Simulation summary

According to transition-state theory on optB88-vdW//r2SCAN+rVV10, the reaction O-[C3H9Si]* + HfCpCl3 → O-Hf(C5H5)Cl2* + [C3H9Si]Cl (HfCpCl3 = trichloro(cyclopentadienyl)hafnium) at a full inhibitor layer of (dimethylamino)trimethylsilane (bound by SiMe3(NMe2) + H* → SiC3H9* + C2H7N; 2.5 per nm²) on amorphous HfO₂ surface bearing 6.7 OH groups per nm² (1.19 nm² supercell, gas pressure 10 Pa) (remark: not checked against measurements; one patch of a glass that a learned potential made; with estimated vibrations) has a log10(r_net / s⁻¹) per site at 150 °C, competing reactions neglected of -20.6, a log10(r_net / s⁻¹) per site at 250 °C, competing reactions neglected of -17.3 and a log10(r_net / s⁻¹) per site at 350 °C, competing reactions neglected of -15.0.